Calculated properties

[DFT (PBEsol)] OH-terminated α-Al2O3(0001) with 15.3 bridging OH nm⁻², band of the O-C stretch of CH3 bonded to O (mixed with the bend of OH bonded to two Al and Hf; one mode per cell) at the reacting site after the step O-H* + Hf(MeCp)2Me(OMe) → O-Hf(MeCp)2(OMe)* + CH4, A_cell = 1.4 nm² (remark: such values missed their lab check in r2SCAN+rVV10; the product may have lower forms): harmonic wavenumber = 1119 cm-1
[r2SCAN ΔSCF] amorphous 1:1:4 indium-gallium-zinc oxide, metal with a share of the trapped electrons at an O vacancy holding one H (charge -1; with two electrons trapped on metals) (remark: not checked against measurements; a learned potential made the glass; without the cell's charged background, about 0.2 eV higher per unit of positive charge; most sites may ionize in a larger cell; some sites include a lasting rearrangement of the glass; most sites are probably less stable than at charge +1): core-level In 3d binding-energy shift (relative to its element's mean in the defect-free film, mean over 8 sites where that is In) = -0.48 eV, core-level In 3d binding-energy shift (relative to its element's mean in the defect-free film, lowest of 8 sites where that is In) = -0.98 eV, core-level In 3d binding-energy shift (relative to its element's mean in the defect-free film, highest of 8 sites where that is In) = -0.01 eV, core-level Zn 2p binding-energy shift (relative to its element's mean in the defect-free film, mean over 10 sites where that is Zn) = 0.00 eV, core-level Zn 2p binding-energy shift (relative to its element's mean in the defect-free film, lowest of 10 sites where that is Zn) = -0.28 eV, core-level Zn 2p binding-energy shift (relative to its element's mean in the defect-free film, highest of 10 sites where that is Zn) = 0.37 eV
[ωB97M-V/SMD//B3LYP-D4] aqueous cleavage of the Si-N bond of SiF-NH at a corner of the cage Si4(NH)6, whose other corners bear H (a cluster model of silicon nitride) by acid hydrolysis with H3O⁺, 3 additional explicit H₂O, etchant at 1 mol L⁻¹, associative reaction path (remark: this method missed its lab check; ωB97M-V's Si-N barriers are far below those from measured etch rates): gas-phase electronic part of the Gibbs energy barrier at 25 °C = -113.7 kJ/mol, continuum solvation part of the Gibbs energy barrier at 25 °C = 51.7 kJ/mol, zero-point part of the Gibbs energy barrier at 25 °C = 17.0 kJ/mol, thermal enthalpy part of the Gibbs energy barrier at 25 °C = -2.9 kJ/mol, entropic (-TΔS) part of the Gibbs energy barrier at 25 °C = 60.9 kJ/mol
[rev-vdW-DF2] reaction Ti(CH3CH(CH3)O)N* → Ti(CH3CH(CH3)O)* + N* on N/Ti-terminated TiN(100): Ti-N distance in the transition state (breaking bond) = 3.42 Å, magnitude of the transition state's imaginary frequency (rigid slab) = 119 cm-1, net Bader charge on the adsorbate in the transition state = -0.30 e, zero-point correction to the forward barrier = -0.03 eV
[HSE06 hybrid DFT] wurtzite GaN [P63mc], Rh on Ga's site, in its lowest form at each charge (remark: not checked against measurements): lowest principal value of the elastic dipole (positive if it expands the crystal) (charge 0) = 0.0 eV, middle principal value of the elastic dipole (positive if it expands the crystal) (charge 0) = 7.4 eV, highest principal value of the elastic dipole (positive if it expands the crystal) (charge 0) = 7.4 eV
[transition-state theory on rev-vdW-DF2//r2SCAN+rVV10 (no better than guessing on published processes)] clean W(110) compared with amorphous SiO2 with an OH density of 4.1 nm⁻², initial uptake of bis(acetylacetonato)dicarbonylruthenium with no inhibitor, p_precursor = 10 Pa (remark: this method missed its lab check on sticking probabilities; first steps on ideal surfaces, not a film's selectivity; one patch of a glass that a learned potential made; the limits are for a further step that takes 1 s or no time; the slab has a lower form; this approach missed its lab check on selectivity; uptake on SiO2 is rough; uptake on W(110) may be too high): lower limit of log10 of the uptake rate on W(110) over that on SiO2 (150 °C) = 6.8, upper limit of log10 of the uptake rate on W(110) over that on SiO2 (150 °C) = 12.8
[r2SCAN meta-GGA] amorphous 2:3:1 indium-gallium-zinc oxide, In atom (bonded to 5 O and 1 H; to 6 O without the defect; 2.08 Å from the defect) at an O vacancy holding one H (charge -1; as H on metal; the missing O was bonded to 2 In, 1 Ga and 1 Zn; nearest metals In at 1.5 Å, In at 1.8 Å, In at 2.6 Å, In at 2.8 Å and Ga at 3.4 Å) (remark: such values missed their lab check, which had only other elements; a learned potential made the glass; metals trap two of the electrons, and in HSE06 such forms are almost never as stable as charge +1): quadrupole coupling C_Q of ¹¹⁵In = 211 MHz, field-gradient asymmetry η = 0.89
[r2SCAN meta-GGA] a-In2O3, In atom (neighbours O at 2.07, 2.10, 2.13 and 2.22 Å; H at 1.94 Å; nearest metal In at 3.30 Å; 1.94 Å from the defect) at an O vacancy holding two H (charge +2; as one H on metal and a hydroxyl; the missing O was bonded to 4 In; nearest metals In at 2.0 Å, In at 2.1 Å, In at 2.7 Å, In at 2.8 Å and In at 3.8 Å) (remark: such values missed their lab check, which had only other elements; a learned potential made the glass): quadrupole coupling C_Q of ¹¹⁵In = 248 MHz, field-gradient asymmetry η = 0.72